Task: estimate the r2SCAN result for an In atom (bonded to 5 O at 2.05 to 2.22 Å) in amorphous InGaZnO_x (In/Ga/Zn molar ratio 5/1/6) (defect-free, quenched sample 2) (remark: such values missed their lab check, which had only other elements; a learned potential made the glass).
Answer: quadrupole coupling C_Q of ¹¹⁵In 126 MHz and field-gradient asymmetry η 0.76

Q: What does ωB97M(2) with measured sublimation enthalpies give for the reaction Mo((CH3)3CN)2Cl2(g) + 8 O2(g) → Mo(s) + 8 CO(g) + N2(g) + 2 HCl(g) + 8 H2O(g) (remark: the same calculation in ωB97M-V missed its lab check)?
A: The reaction enthalpy at 298 K is -26.25 eV.

Q: What does rev-vdW-DF2//r2SCAN+rVV10 give for OCH₃ adsorbed on hydroxylated α-cristobalite SiO₂(101) with 4.9 single Si–OH groups per nm² (coverage 0.61 per nm², intact) (remark: the same calculation in r2SCAN+rVV10 missed its lab check)?
A: The adsorption energy (negative if bound) is -0.57 eV.

Q: What does r2SCAN give for a Ga atom (bonded to 4 O and 1 H; to 5 O without the defect; 1.98 Å from the defect) at an O vacancy holding one H (charge +1; as H on metal; the missing O was bonded to 2 In and 2 Ga; nearest metals Ga at 1.8 Å, Ga at 2.1 Å, In at 2.5 Å, In at 2.5 Å and Zn at 3.2 Å) in amorphous InGaZnO_x (In/Ga/Zn molar ratio 4/2/3) (remark: not checked against measurements; a learned potential made the glass; without the cell's charged background, about 0.2 eV higher per unit of positive charge; with the core hole its sign may differ)?
A: The initial-state Ga 1s binding-energy shift (relative to its element's mean in the defect-free film) is 0.60 eV and the initial-state Ga 1s binding-energy shift (relative to the same atom without the defect) is 0.33 eV.

Q: What does r2SCAN ΔSCF give for a V_{N}-Mg_{Ga} pair in alpha-gallium nitride (charge 0, atom: N with 3 Ga at 1.91 to 1.93 Å and 1 Mg at 2.00 Å, 2.0 Å from the defect) (remark: such values missed their lab check)?
A: The core-level N 1s binding-energy shift (relative to the perfect crystal) is -0.60 eV, the initial-state part of the N 1s shift (relative to the perfect crystal) is -0.69 eV and the final-state (screening) part of the N 1s shift (relative to the perfect crystal) is 0.09 eV.

Task: estimate the transition-state theory on rev-vdW-DF2//r2SCAN+rVV10 result for MoOF4 adsorbed on Si(100)-(2×1) with H-Si-Si-H surface dimers (one H per dimer atom) (1.18 nm² cell) (remark: not checked against measurements; an electron probably moves on adsorption).
Answer: log10 of the rate constant of molecular desorption in s⁻¹ (150 °C) 12.7

Q: What does LC-ωPBE-D3(BJ)/SMD//B3LYP-D4 give for NH₂O⁻-induced splitting of Si(GeH₃)(OH)₂-GeH₃ (SiGe model cluster) at its Si–Ge bond under aqueous conditions (3 further explicit waters, etchant at 1 mol/L, associative path) (remark: this method missed its lab check; ωB97M-V's barriers for Ge and SiGe are far above those from measured etch rates)?
A: The Gibbs energy barrier at 25 °C (largest rise from the reactants or any minimum reached first) is 39.3 kJ/mol and the log10 of the Eyring rate per bond in s⁻¹ (25 °C, 1 mol/L of etchant) is 5.9.

Q: What does transition-state theory on rev-vdW-DF2//r2SCAN+rVV10 give for the reaction SiH2CH3* → SiH* + CH4(g) (elimination from an adsorbed fragment; the group's CH3 leaves with one of its own H atoms) at two bonded surface atoms (Ge-SiH2CH3 and Ge-H) on hydrogen-passivated germanium (110) surface outside the reaction site (1.36 nm² cell) (remark: not checked against measurements)?
A: The log10 of the rate constant of crossing the barrier in s⁻¹ (from the start of the path, 300 °C) is -8.9, the log10 of the rate constant of crossing the barrier in s⁻¹ (from the start of the path, 400 °C) is -5.6 and the log10 of the rate constant of crossing the barrier in s⁻¹ (from the start of the path, 500 °C) is -3.1.